cubic SrLaAuGe (F-43m, no. 216), (110) face, slab thickness = 5.3 Å by r2SCAN meta-GGA => ionization energy 2.93 eV
triclinic K2MnHgCl6 (P-1, no. 2), (110) face, slab thickness = 10.8 Å by r2SCAN meta-GGA (remark: not the ground state) => ionization energy 6.42 eV